crystal  space group  functional  remark  result
Sr8B7O2N11S4  C2  HSE06  -  theoretical minimum direct band gap 1.90 eV
Cs2Sn2O3  I213  HSE06  -  theoretical minimum direct band gap 2.15 eV
Bi2V2WMoO14  P-1  HSE06  -  theoretical minimum direct band gap 3.29 eV; theoretical electronic band gap Eg with SOC included 3.04 eV
Tm2V2O7  P21  r²SCAN+U  4f levels left out  theoretical minimum direct band gap 0.97 eV
Al2Nb3SeI13  P1  HSE06  -  theoretical minimum direct band gap 1.30 eV; theoretical electronic band gap Eg with SOC included 1.21 eV
La2YTaO5Se2  Cmcm  HSE06  -  theoretical minimum direct band gap 2.75 eV
BiAs3O6  P-1  HSE06  -  theoretical minimum direct band gap 4.23 eV; theoretical electronic band gap Eg with SOC included 3.69 eV; ρ_calc 4.76 g/cm3; energy above the convex hull of competing phases 45 meV per atom
BaSnN2  R-3m  HSE06  -  theoretical minimum direct band gap 1.87 eV; theoretical electronic band gap Eg with SOC included 1.80 eV
Sr3Mn2O8  R-3m  HSE06  -  theoretical minimum direct band gap 3.64 eV; theoretical electronic band gap Eg with SOC included 3.64 eV
Li4CdGe2Te3Se4  C2  HSE06  -  theoretical minimum direct band gap 2.43 eV; theoretical electronic band gap Eg with SOC included 2.21 eV
Lu3AlO6  Cmc21  HSE06  -  theoretical minimum direct band gap 5.83 eV; theoretical electronic band gap Eg with SOC included 5.72 eV
Ra8SnO6  I4/mmm  HSE06  -  theoretical minimum direct band gap 0.64 eV
Cu2Zn3SiS6  P31m  HSE06  -  theoretical minimum direct band gap 2.95 eV; ρ_calc 3.96 g/cm3; energy above the convex hull of competing phases 27 meV per atom
KNaZnSiSe4  P4/nbm  HSE06  -  theoretical minimum direct band gap 3.20 eV
Li2ZnGe5  I-42d  HSE06  -  theoretical minimum direct band gap 1.24 eV; theoretical electronic band gap Eg with SOC included 0.52 eV
Ca3Fe3SbSi2O14  P321  r²SCAN+U  -  theoretical minimum direct band gap 3.22 eV